DFT results

Within HSE06, AlAgCu4 in F-43m is found to have a softest optical mode frequency at q = 0 (negative if unstable) of 49.66 cm^-1.